Calculated properties

InB₃N₃P (R3m, No. 160)
functional: HSE06
calculated direct gap Eg,dir: 1.188 eV

GaInSe₂ (P3m1, No. 156)
functional: PBEsol+D3(BJ)
V/N: 25.0 Å3/atom